First-principles data

GGA-PBEsol run on 4H-silicon carbide, K at the Si position, +1 charge state with 2 unpaired electrons, at the Si k site of the 4H polytype (remark: from a small supercell, whose images affect the defect strongly; one k-point may split these falsely by several percent) finished: on-site force constant of K along the softest direction = 7.6 eV/Å², on-site force constant of K along the intermediate principal axis = 9.2 eV/Å², on-site spring constant k_max of potassium in the direction of greatest stiffness = 10.0 eV/Å²